DFT results

[r²SCAN] titanium tantalum carbide (TiTa2C) (Cmmm): crystal density = 11.56 g cm⁻³, mean distance to the closest neighbouring atom = 2.164 Å, cell length a = 4.635 Å, cell length b = 8.660 Å, unit cell dimension c = 3.019 Å, mean distance d_avg of the 2 nearest atoms from the Ti site = 2.317 Å
[r2SCAN+D3(BJ)] ordered In0.25Al0.75Se (P63mc): crystal density = 4.098 g cm⁻³, mean distance to the closest neighbouring atom = 2.495 Å, cell length a = 3.803 Å, unit cell dimension c = 33.11 Å, mean distance d_avg of the 3 nearest atoms from the Se site = 2.495 Å